Calculated properties

Formula & Symmetry & Case & Method & Net moment [μB/atom] \\
\hline
Co2Ga4RuY (10-10) surface & R-3m, rhombohedral & 3.5 Å slab & HSE12s & 0.5 \\
CoCu3Mg2O6 & Pm, monoclinic & - & DFT (r2SCAN) & 0.5 \\